r2SCAN on HSE06 geometries run on InGaZnO4 in P2/m, P on O's site, Ga and Zn ordered in rows, charge +2, spin 1/2, on the O site with 2 Ga and 2 Zn at a mean 2.03 Å, about C1 symmetry (remark: this charge is never the stable one) finished: net spin on all the Ga atoms = 0.04 electrons, net spin on all the In atoms = 0.01 electrons, net spin on all the O atoms = 0.36 electrons, net spin on all the P atoms = 0.47 electrons, net spin on all the Zn atoms = 0.12 electrons